Simulation summary

ordered Ge0.75Si0.25 (space group R-3m) (+3% (0001) biaxial strain) was studied in Tersoff (force field), where its energy relative to the unstrained cell equals 22.38 meV/atom and its mean in-plane stress, positive in tension equals 5.185 GPa. Nb2O5 (space group Cmmm) (-0.8% uniaxial strain along [100]) was studied in PBEsol, where its energy relative to the unstrained cell equals 0.658 meV/atom and its uniaxial stress, positive in tension equals -1.789 GPa.